With HSEsol, we obtain for a neutral Zn vacancy defect in hexagonal YRh₂Zn₃ (P6/mmm) (cell size N_atoms = 36) a DOS within ~0.4 eV of EF of 0.407 states/eV per atom.

Calculations on monoclinic SrCa₂LaIr (P2/m) with r2SCAN+rVV10 yield a DOS within ~0.4 eV of EF of 0.696 states/eV per atom.